First-principles data

formula & case & functional & remark & transport cross section at 100 eV [Å²] & transport cross section at 300 eV [Å²] & transport cross section at 1000 eV [Å²] & transport cross section at 3000 eV [Å²] \\
\hline
isolated neutral Be–C atom pair & lowest electronic state obtained, classical binary collision, repulsive part of the potential only, energy in the centre-of-mass frame & scalar-relativistic LDA & not checked against measurements & 0.879 & 0.379 & 0.129 & 0.0364 \\